Sc₅Si₃ (space group I4/mcm) / r2SCAN / average Bader charge of Sc 1.35 e / average Bader charge of Si -2.19 e
NaSbSeS (space group R3m) / r2SCAN / average Bader charge of Na 0.86 e / average Bader charge of Sb 1.19 e / average Bader charge of Se -0.95 e / average Bader charge of S -1.09 e
HgKAsSe₃ (space group P2₁/m) / r²SCAN+rVV10 / average Bader charge of K 0.82 e / average Bader charge of Hg 0.35 e / average Bader charge of As 0.65 e / average Bader charge of Se -0.61 e
In₅Co₂Zr₂Hf₂ (space group P2/m) / r2SCAN / average Bader charge of Hf 1.37 e / average Bader charge of Zr 1.26 e / average Bader charge of Co -1.33 e / average Bader charge of In -0.52 e
GaSbTe₃ (space group P2₁/m) / r²SCAN+rVV10 / average Bader charge of Ga 0.67 e / average Bader charge of Sb 0.64 e / average Bader charge of Te -0.44 e
MnRuRh6 (space group P4/mmm) / r2SCAN / average Bader charge of Mn 0.90 e / average Bader charge of Ru 0.25 e / average Bader charge of Rh -0.19 e
RhNi₃Ge₄ (space group Pm) / r2SCAN / average Bader charge of Ni -0.13 e / average Bader charge of Rh -0.51 e / average Bader charge of Ge 0.23 e
EuSe (space group Pm-3m) / r²SCAN+rVV10 / average Bader charge of Eu 1.39 e / average Bader charge of Se -1.39 e
C₁₂H₈CdN₂O₅ (space group P1̄) / r²SCAN+rVV10 / average Bader charge of N -1.33 e / average Bader charge of H 0.24 e / average Bader charge of Cd 1.38 e / average Bader charge of C 0.47 e / average Bader charge of O -1.25 e
Al₁₆Zn₁₃ (space group I4̄3m) / r2SCAN / average Bader charge of Zn -0.46 e / average Bader charge of Al 0.37 e
Zn₆Gd₂Ge₃ (space group P6̄2m) / r2SCAN / average Bader charge of Gd 1.51 e / average Bader charge of Zn 0.02 e / average Bader charge of Ge -1.06 e
PuNpRb₂Se₄ (space group P2/m) / r²SCAN+rVV10 / average Bader charge of Rb 0.79 e / average Bader charge of Np 1.81 e / average Bader charge of Pu 1.73 e / average Bader charge of Se -1.28 e